Computed values

crystal & space group & theory & result & measured \\
\hline
F6 Rb3 Y1 & No. 139 & DFT-HSE06 & computed band-gap energy 7.00 eV & - \\
C2 Li2 O4 & No. 2 & G0W0 with the Bethe-Salpeter equation (from r2SCAN) & lowest direct excitonic transition energy from G₀W₀ and the Bethe–Salpeter equation 4.39 eV; computed excitonic binding energy entering the optical bandgap 3.21 eV & - \\
Mg1 N2 Zn2 & No. 164 & DFT-HSE06 & average volume per atom 10.9 A^3/atom & - \\
Fe5Si3 & P63/mcm & DFT-PBE & density 6.64 g/cm3; decomposition energy (negative if stable) 37 meV atom⁻¹; cohesive energy (E$_{coh}$) 5.16 eV/atom; DOS at the Fermi level 0.71 per eV per atom & density 6.55 g/cm³ (hexagonal) \\